calcite-type TiBO₃, neutral nitrogen interstitial (Nᵢ), pure-element reservoirs, 40-atom supercell by SevenNet-0 (machine-learned potential) -> formation energy 0.97 eV
In₃GaAl₂P₆ [Pm], neutral phosphorus vacancy defect (Vac(P)) (site 5 of 6), pure-element reservoirs, 24-atom supercell by LAK (remark: doubtful: it includes the strain energy of another functional's geometry) -> formation energy 3.32 eV